Simulation summary

Crystal	Space group	Functional	Result
LuRu	Pm-3m	DFT-r2SCAN	intraband plasma frequency 7.40 eV; root mean square (RMS) electron velocity on the Fermi surface 7.06 ×10⁵ m/s; figure of merit ρ_0λ 6.98 ×10⁻¹⁶ Ω m²
SrHgSiS4	Ama2	r2SCAN + spin-orbit coupling	bandgap (r2SCAN, SOC included) 2.27 eV